First-principles data

When MgNi3S4 in P-43m is calculated with MACE-MPA-0 (machine-learned potential), the volume per atom is 18.8 Å^3/atom.